Simulation summary

At the hybrid DFT (HSE06) level, Si-site Fe in 4H-silicon carbide (4H polytype, charge +1, spin 3/2, on the hexagonal site of Si, about C3v symmetry, nucleus: Si with 4 C at 1.87 to 1.89 Å, 3.13 Å from the atom with the most spin, mean of 3 alike) (remark: the ground state is unsure) shows an atomic spin population (Voronoi partitioning) of 0.021 electrons, a local s-channel spin population (PAW-sphere projection) of 0.004 electrons and a p-projected spin magnetization within the atom's PAW sphere of 0.010 electrons. At the DD-r2SCAN level, Mg on Hf's site in monoclinic HfO2 in P21/c (net spin 1 μB at charge -1 and 0 μB at charge -2) (remark: one charge is never the lowest (negative U); such barriers missed their lab check, and real ones can be far lower) shows a height of the crossing point above the initial-state minimum in the configuration coordinate diagram, electron capture at q = -1 of 2.48 eV. At the transition-state theory on RPBE with r2SCAN+rVV10's prefactor level, a single Cu adatom at a B-type step on Cu(111) with Mg in every other edge site (remark: the same calculation in r2SCAN+rVV10 missed its lab check on barriers; the adatom is metastable, as it's lower once it enters or rearranges the surface; the added element's arrangement is assumed; only a scale, as the barrier is under 3 kT) shows a terrace hopping rate per path at 100 °C of 1.4e+11 s⁻¹, a terrace hopping rate per path at 250 °C of 3.1e+11 s⁻¹ and a terrace hopping rate per path at 400 °C of 4.7e+11 s⁻¹. According to r2SCAN+rVV10, the etch step (*O)3SiF + HF(g) → (*O)2SiF2 + *OH (HF breaking the Si-O back bond) on amorphous SiO2 with 1.4 free OH per nm² (at the Si that starts bonded to F at 1.58, O at 1.62, O at 1.64 and O at 1.66 Å, whose 1.66 Å bond breaks, 1.45 nm² cell) (remark: one patch of a glass that a learned potential made; one site of one small amorphous model; the surface is metastable, as it has a lower form) has a Δμ⊥ per cell (initial surface → adsorbed products, outward positive) of -0.15 e Å. At the optB88-vdW//rev-vdW-DF2 level, Al/Sc-terminated Al3Sc(111) with adsorbed HCl (remark: the same calculation in rev-vdW-DF2 missed its lab check; some starts fell apart, so it may be short-lived) shows an energy of adsorption (negative = exothermic) of -0.38 eV. According to HSE06 on r2SCAN geometries, a Ga atom (bonded to 4 O at 1.78 to 1.90 Å) in amorphous In-Ga-O with In:Ga = 3:1 (defect-free, quenched sample 4) (remark: such values missed their lab check; a learned potential made the glass) has a ⁷¹Ga quadrupolar coupling constant C_Q of -19.2 MHz. According to RPBE, the asymmetric 48.6° grain boundary (2 -5 0)/(-14 -1 8) (Σ87) in bcc Mo (remark: not checked against measurements) has a specific grain boundary energy of 2.06 J/m^2. At the r2SCAN+rVV10 level, the reaction Si-C + HF → Si-F + H-C of one molecule with one Si-C bond in amorphous hydrogenated silicon carbonitride (a-SiCN:H) containing 21 at.% hydrogen (Si46N32C26H28 model) (at one 1.88 Å bond picked as typical, with the attacked Si bonded to 4 C, and the leaving C to 1 H and 3 Si at angles of 92°, 113° and 137° to the bond, with the molecule beside it, before it reacts) (remark: the glass is a bond-switching model) shows a QTAIM charge of the attacked Si center of 2.68 e, a net Bader charge on the departing C of -2.18 e, a Bader charge on the F atom of the molecule of -0.79 e and a partial charge (Bader) on the transferred H of 0.72 e. At the DFT (r2SCAN) level, an O atom (neighbours Ga at 1.89 Å (which has 5 O), In at 2.13 Å (5 O), In at 2.21 Å (6 O); 2.94 Å from the defect) at an O vacancy (charge +1; the missing O was bonded to 3 In and 1 Ga; nearest metals Ga at 1.8 Å, In at 2.3 Å, In at 2.6 Å, In at 2.7 Å and Ga at 3.6 Å) in amorphous In-Ga oxide (In:Ga = 1:1) (remark: not checked against measurements; a learned potential made the glass; this form is never the stable one in HSE06) shows an isotropic ¹⁷O hyperfine constant a_iso of -53.9 MHz, a principal ¹⁷O HFCC (smallest in magnitude) of -43.2 MHz, an intermediate-magnitude principal value of the ¹⁷O hyperfine tensor of -44.2 MHz and a largest-magnitude principal value of the ¹⁷O hyperfine tensor of -74.5 MHz. According to optB88-vdW//rev-vdW-DF2, CH2OH* → CHOH* + H* on Co/Si-terminated CoSi(100) (remark: the same calculation in rev-vdW-DF2 missed its lab check) has an Ea from the adsorbed reactant of 0.55 eV. According to ωB97X-D3(BJ), gaseous Co(SiH3)(CO)3 (name: tricarbonyl(silyl)cobalt) has a vibrational zero-point energy of 1.380 eV. At the DFT (r2SCAN) level, Cl_O in amorphous In-Ga-Zn-O (In:Ga:Zn = 1:2:1) (at an O site originally bonded to Ga at 1.84 Å, Zn at 1.88 Å, Ga at 1.88 Å, Fermi level at the conduction band minimum, against ½Cl2 and ½O2) (remark: a learned potential made the glass; not checked against measurements; one site in one model; may include the glass's own relaxation) shows a formation energy in charge state +1 of 1.95 eV. According to HSE06 + one-dimensional multiphonon theory, Au on Ga's site in InGaZnO4 in P2/m (with its cations ordered, net spin 0 μB at charge 0 and 1 μB at charge -1) (remark: other routes probably dominate; such values missed their lab check badly, and real capture can be far faster) has a hole trapping cross-section at 300 K, direct multiphonon mechanism, trap charge -1 before capture of 3.7e-21 cm², a hole trapping cross-section at 150 K, direct multiphonon mechanism, trap charge -1 before capture of 2.6e-22 cm², a hole trapping cross-section at 450 K, direct multiphonon mechanism, trap charge -1 before capture of 4.1e-20 cm², a nonradiative hole capture coefficient at 300 K, direct multiphonon emission, for a centre initially in charge state -1 of 3e-14 cm³/s and an apparent activation energy Eσ for hole capture at charge -1, from the cross-section near 300 K of 0.14 eV. According to r2SCAN-D4//ωB97X-D3(BJ), gaseous MoCl2(PMe3)⁻ (sextet, anion of: dichloro(trimethylphosphine)molybdenum) (remark: a ground state's spin is unsure) has an electronic energy of the quartet relative to the sextet of 0.01 eV. At the PBEsol on r2SCAN+rVV10 geometries level, a free-standing fluorite-type CeO2 (Fm-3m) nanosheet with (111) faces and 3 cation layers (bare) (remark: not checked against measurements) shows a specific surface energy (mean of both faces) of 0.8 J/m^2, an energy relative to the bulk cubic (fluorite, Fm-3m) phase of 439.5 meV per cation and a vacuum-level difference ΔE_vac between the two sides (absolute value) of 0.00 eV. At the PBEsol + Landauer transport level, the Σ3 (112) symmetric tilt grain boundary about the [1-10] axis in CsCl-type RuAl, with Ag substituting for Ru (2.29 solute atoms per nm²) (remark: the same calculation in r2SCAN missed its lab check on pure metals' clean boundaries; the solute hardly binds there; the solute's site lies off the boundary plane; may not be converged) shows an increase in resistance-area product over the clean boundary of 0.143 fΩ m², an ASR (area-specific resistance) of 0.765 fΩ m², an electron reflection coefficient R (mean) of 51.1 % and a G/A (Landauer) of 0.6683 ×10¹⁵ S/m². At the HSE06 (relaxed in HSE06) level, Cl_O in amorphous In-Ga-Zn-O (In:Ga:Zn = 5:1:6) (remark: a learned potential made the glass; not checked against measurements; some sites trap no further electrons; some of its traps are shallow in r2SCAN, and may ionise in a larger cell) shows a σ[ε(+1/-1)], site-to-site of 0.40 eV. According to r2SCAN on rescaled PBEsol geometries, an unsupported 0.8-nm-thick nanosheet with (110) faces, made of cobalt aluminide (CoAl) in Pm-3m (4 atomic layers, with 8.9 N atoms/nm² adsorbed in an ordered layer on the top face) has a N(EF) per atom of the conductor of 0.648 states/(eV atom). At the ωB97M-V//PBE0-D3(BJ) level, gaseous Ga(MeCp) shows a ground-state 2S+1 of 1. According to r2SCAN+rVV10, the 180° domain boundary on (11-20) in wurtzite Al0.750Sc0.125B0.125N (the armchair inversion boundary, one random arrangement of 240 sites) (remark: not checked against measurements) has a domain wall energy density of 199 mJ/m² and a mean domain-wall motion barrier (rigid planar wall, one step) of 170 mJ/m². At the r2SCAN ΔSCF on r2SCAN+rVV10 geometries level, a Cl atom (bonded to In of the surface) of reacted Cl2 (split into Cl (on In) and Cl (on P)) on bare InP (110) substrate (coverage 0.68 per nm²) (remark: not checked against measurements; other products may be lower) shows a ΔBE(Cl 2p3/2) vs. Cl bonded to Cl in Cl2(g) of -5.40 eV, an initial-state contribution to the Cl 2p3/2 core-level shift relative to Cl bonded to Cl in gas-phase Cl2 of -2.85 eV and a final-state effect on the chlorine 2p3/2 core-level shift from chlorine bonded to another Cl atom in an isolated Cl2 molecule of -2.55 eV. At the DFT (r2SCAN) level, interstitial N in Pt in Fm-3m (under 1 bar each of NH3 and H2, if no compound forms) (remark: this method missed its lab check on heats of solution; run without spin, though r2SCAN would give the crystal moments) shows a log₁₀ solubility of N (N/host atomic ratio) at 100 °C of -34.5, a log₁₀ solubility of N (N/host atomic ratio) at 400 °C of -18.6 and a log₁₀ solubility of N (N/host atomic ratio) at 800 °C of -11.0. At the ωB97M-V//ωB97X-D3(BJ) level, the gas-phase dissociation Ta(NEt)Cl3 → Ta(NEt)Cl2 + Cl (remark: not checked against measurements) shows a bond strength (BDE, 0 K) of 4.87 eV. According to DFT (r2SCAN), an unsupported 0.64-nm-thick nanosheet with (100) faces, made of titanium nitride (TiN) in Fm-3m (3 atomic layers, with 5.6 N atoms/nm² adsorbed in an ordered layer on the top face, 300 K, current along [001]) (remark: not checked against measurements; the adsorbed layer is unstable against desorbing as molecules) has a ballistic conductance per unit width at E − EF = -0.2 eV of 5.84 G₀/nm, a ballistic conductance per unit width at E − EF = -0.1 eV of 6.74 G₀/nm, a ballistic conductance per unit width at E − EF = +0.1 eV of 6.82 G₀/nm and a ballistic conductance per unit width at E − EF = +0.2 eV of 7.53 G₀/nm.